Within r2SCAN+rVV10, HfO<sub>2</sub> (Pca2₁) doped with Si at 6.25% of the cation sublattice (epitaxial constraint: polar phase (111), biaxial strain -2%, orientation of lowest energy for this phase, 1 SQS, Hf<sub>30</sub>Si<sub>2</sub>O<sub>64</sub>) (remark: not checked against measurements) is found to have a calculated energy gap (counting any defect levels) of 5.0 eV. Within rev-vdW-DF2, CH<sub>2</sub>NH(ads) → CH<sub>2</sub>(ads) + NH(ads) on Mo(110) is found to have a C-N bond length in the transition state (breaking bond) of 1.96 Å, a transition-state imaginary-mode wavenumber with immobile slab atoms, sign dropped of 523 1/cm, a net charge on the adsorbate at the saddle point (Bader partitioning) of -1.14 e and a ZPE correction to the forward barrier of -0.09 eV. Within HSE06 + transition-state theory with a kT/h prefactor, regular network O atom close to the interface of amorphous Al<sub>2</sub>O<sub>3</sub> on amorphous InGaZnO<sub>4</sub> (1.2 Å into the amorphous Al2O3 from interface 1, total charge +1, reaction: O-H → H on another O, sought towards the channel's middle) (remark: one path at one site in one model; the products have a lower arrangement; not checked against measurements) is found to have a log10 of the ZPE-corrected reverse rate constant in s⁻¹ at 125 °C of 1.5 and a log10 of the ZPE-corrected reverse rate constant in s⁻¹ at 400 °C of 6.4. the reaction Ta(N(CH3)2)4N* + H* → Ta(N(CH3)2)3N* + HN(CH3)2* on N-terminated ε-TaN(10-11) was studied in rev-vdW-DF2 (remark: this method puts whole depositions too far uphill), where its energy change of the surface reaction, each species adsorbed on its own equals -0.92 eV. the reaction WBr₅* + SiH₃* → WBr₄* + SiH₃Br* on the Si-terminated tetragonal WSi₂(112) surface was studied in RPBE//rev-vdW-DF2 (remark: further bonds break past the saddle; the top lies below the separated reactants or products), where its E<sub>a</sub> relative to separately adsorbed reactants equals 0.34 eV. Within HSE06 hybrid DFT, substitutional manganese on the yttrium site in monoclinic Al₃YN₄ (Cm) (ordered alloy, chemical potentials referenced to the elemental phases) (remark: a hybrid suits this metal reservoir poorly; not checked against measurements) is found to have an energy of defect formation with the Fermi level at the gap centre of 1.23 eV, a ground-state defect charge for E<sub>F</sub> − E<sub>V</sub> = E<sub>g</sub>/2 of 0.00 e, a formation energy E<sub>f</sub> of the defect with charge +2 for a Fermi level at the top of the valence band of -0.70 eV, a formation energy E<sub>f</sub> of the defect with charge +1 for a Fermi level at the top of the valence band of -0.07 eV, a formation energy E<sub>f</sub> of the defect with charge 0 for a Fermi level at the top of the valence band of 1.23 eV and a formation energy E<sub>f</sub> of the defect with charge -1 for a Fermi level at the top of the valence band of 3.33 eV. Within r2SCAN ΔSCF, substitutional magnesium on the zinc site neighboring the zinc vacancy (Mg<sub>Zn</sub>–V<sub>Zn</sub>) in InGaZnO<sub>4</sub> (P2/m) (Ga and Zn ordered in rows, charge -2, atom: Ga with 5 O at 1.87 to 2.03 Å, 3.1 Å from the defect) (remark: such values missed their lab check, which had only other elements) is found to have a Ga 2p XPS chemical shift relative to the defect-free host of -0.94 eV, a Ga 2p BE shift due to initial-state effects, relative to the perfect lattice of -0.97 eV and a final-state term of the Ga 2p CLS (referenced to the defect-free bulk) of 0.03 eV. Within r2SCAN meta-GGA, substitutional lithium on the hafnium site (Li<sub>Hf</sub>) in monoclinic HfO<sub>2</sub> (P2<sub>1</sub>/c) (q = -3) is found to have a d(Li–O) for the 7th nearest O atom of 2.57 Å. A hydrogen interstitial defect (H<sub>i</sub>) in CoSi<sub>2</sub> (Fm-3m) was studied in PBEsol + defect scattering theory (remark: not checked against measurements), where its specific residual resistivity (dilute limit) equals 1.23 μΩ cm per at.%. Within rev-vdW-DF2 on r2SCAN+rVV10 geometries, the reaction Si-O + HF → Si-F + H-O of one molecule with one Si-O bond in Si<sub>32</sub>C<sub>16</sub>O<sub>48</sub>H<sub>32</sub> model of organosilicate glass (SiCOH) in which one bridge in four is CH<sub>2</sub> (one bond chosen as representative, 1.63 Å long, coordination 4 O at the attacked Si and 2 Si at the leaving O, angle at that O 128°) (remark: the same calculation in r2SCAN+rVV10 missed its lab check on reaction energies; the glass is a bond-switching model) is found to have an energy change on reaction, starting from the free gas and the gas-free glass (negative when favoured) of 0.40 eV. wurtzite GaN with Be on 4.17% of the cation sites and Sn on 4.17% of the cation sites (stress-free, one quasi-random Ga44Be2Sn2N48 cell) was studied in HSE06 hybrid DFT (remark: not checked against measurements), where its electromechanical coupling coefficient k_t² equals 1.6 %. P42/nmc tetragonal ZrO<sub>2</sub>, Gd on 6.25% of cation sites, compensating O vacancies on 1.56% of O sites (stress-free, Zr<sub>30</sub>Gd<sub>2</sub>O<sub>63</sub> SQS supercell, one configuration) was studied in HSE06 hybrid DFT (remark: not checked against measurements; 4f levels left out), where its calculated energy gap (counting any defect levels) equals 5.7 eV. Cd on Cu's site at the extrinsic stacking fault on (111) in Cu (Fm-3m) was studied in r2SCAN meta-GGA, where its QTAIM charge of Cd in the site adjacent to the fault plane equals 0.19 e, its nearest-neighbor distance of Cd on the site nearest the fault plane equals 2.599 Å, its Bader charge on Cd in the bulk-like region far from the fault equals 0.19 e, its shortest bond length of Cd in the bulk-like region away from the fault equals 2.598 Å and its V<sub>rel</sub> (far from the fault) equals 8.5 Å³. Within r2SCAN on HSE06 geometries, a silver substitutional neighboring a hydrogen interstitial defect (Ag<sub>Si</sub>–H<sub>i</sub>) in diamond cubic Si (Fd-3m) (charge -1, spin 1/2, about Cs symmetry, nucleus: Ag with 1 H at 1.76 Å and 4 Si at 2.36 to 2.79 Å, part of the defect, 2.45 Å from the atom with the most spin) (remark: not fully relaxed) is found to have a spin density integrated over the atom's Voronoi cell of 0.148 electrons. the reaction RhCp(CO)2(g) + 3/2 SiH2Cl2(g) → RhSi(s) + CpH(g) + 1/2 SiCl2(g) + 2 CO(g) + 2 HCl(g) was studied in CCSD(T) with measured sublimation enthalpies and rev-vdW-DF2's formation energy of the solid, where its Δ<sub>r</sub>H(298 K) equals 1.19 eV. aq. H<sub>2</sub>O<sub>2</sub> oxidation of SiH(SiH<sub>3</sub>)<sub>2</sub>-GeH<sub>3</sub> (Si-Ge bond, SiGe cluster model) (stepwise oxidative pathway, 1 M etchant, 3 added explicit waters) was studied in r2SCAN-D4/SMD//B3LYP-D4 (remark: this method missed its lab check; ωB97M-V's barriers for Ge and SiGe are far above those from measured etch rates), where its free energy of activation ΔG<sub>act</sub> (25 °C, max. rise from reactants or any prior minimum) equals 95.7 kJ/mol and its log10 k (Eyring, per bond, k in s⁻¹, 25 °C, 1 M etchant) equals -4.0. Within DFT-LDA, HfO<sub>2</sub>:(La,W) in the polar Pca2₁ phase, on 6.25% and 3.12% of cation sites respectively (no applied stress, one quasirandom Hf<sub>29</sub>La<sub>2</sub>WO<sub>64</sub> supercell, single-domain homogeneous reversal by way of the T phase (P4_2/nmc)) (remark: the same calculation in r2SCAN+rVV10 missed its lab check; real films switch at far lower fields) is found to have an intrinsic coercive field from max. dE/dP along the path, forward switching of 13.0 MV/cm and an intrinsic coercive field for backward switching, from the steepest slope of the energy path of 15.0 MV/cm. gaseous GeMe3Cl (name: chlorotrimethylgermane) was studied in CCSD(T)//ωB97X-D3(BJ) (remark: not checked against measurements), where its VIE equals 10.40 eV and its adiabatic ionization energy (AIE) equals 9.63 eV. O-vacancy defect near the interface of an amorphous HfO<sub>2</sub> film on amorphous Al<sub>2</sub>O<sub>3</sub> (distance to interface 2 = 3.1 Å, in a-Al<sub>2</sub>O<sub>3</sub>, Al coordination number 3) was studied in HSE06 hybrid DFT (remark: one site in one model), where its net magnetic moment (spin only) in charge state +1 equals 1 μB, its shortest Al–Al internuclear distance across the vacancy with defect charge q = +1 equals 3.11 Å and its Hirshfeld spin population of the most spin-polarized atom, Al, charge state +1 equals 0.33 μB. interstitial H near the interface of Si4O5N2 on Si(001) (1.9 Å into the amorphous Si4O5N2 from interface 2, bonded to 1 N at charge +1, bonded to 1 Si at charge -1) was studied in HSE06 hybrid DFT (remark: one site in one model; its depth differs with its charge; this method missed its lab check), where its spacing of the (q/q−1) and (q+1/q) charge transition levels, U_eff = ε(q/q−1) − ε(q+1/q), at q = 0 equals -0.71 eV. Within rev-vdW-DF2, atomic H adsorbed on Rh(111) precovered with 2.5 (Cp) per nm² (1.57 nm² cell) is found to have a smallest bond length between H of the adsorbate and Rh of the surface of 1.83 Å. Within r2SCAN+rVV10//rev-vdW-DF2, CH<sub>2</sub>NC(ads) → CH<sub>2</sub>(ads) + CN(ads) on W(110) (remark: not checked against measurements) is found to have an energy change of the surface reaction, each species adsorbed on its own of -1.67 eV. gaseous Ru(CO)4(thf) (name: tetracarbonyl(tetrahydrofuran)ruthenium) was studied in ωB97M-V without VV10//ωB97X-D3(BJ) (remark: not checked against measurements), where its electronic contribution to the mean static polarizability equals 22.0 Å³. An O vacancy (charge +1; the missing O was bonded to 3 Ga; nearest metals Ga at 1.8 Å, Ga at 1.9 Å, Ga at 2.5 Å, Zn at 3.1 Å and Ga at 3.4 Å) in amorphous Ga-Zn-O with Ga:Zn = 5:1 was studied in LAK on r2SCAN geometries (remark: not checked against measurements; a learned potential made the glass; this form is never the stable one in HSE06), where its standard deviation of the complete electron paramagnetic resonance line shape from hyperfine coupling to indium, gallium and hydrogen nuclei equals 80.8 mT, its rms width of the whole ESR spectrum from In, Ga and H hyperfine coupling with the dominant nucleus omitted equals 20.8 mT and its spin PR (fraction of the ~170-atom supercell) equals 0.038.